DFT results

a Ga$_{2}$Se$_{3}$ monolayer (α-In$_{2}$Se$_{3}$ prototype) (under -1% biaxial strain, relaxed from a polar initial structure, fourfold-coordinated metal at the bottom and sixfold-coordinated metal on top) was studied in r²SCAN+rVV10 (remark: not checked against measurements), where its shortest Ga-Se distance (Ga with 4 neighbors) equals 2.32 Å, its longest Ga-Se distance (Ga with 4 neighbors) equals 2.45 Å, its shortest Ga-Se distance (Ga with 6 neighbors) equals 2.49 Å and its longest Ga-Se distance (Ga with 6 neighbors) equals 2.69 Å.